Simulation summary

Task: estimate the SevenNet-l3i5 (machine-learned potential) result for CuInSn [P3m1, trigonal].
Answer: frequency of the lowest Γ-point optical mode (negative values denote imaginary frequencies) 51.86 cm⁻¹

Q: What does HSE06 give for MgAlPO5 [P21/c] (+3.38% shear strain between [010] and [001])?
A: The computed band gap is 6.96 eV.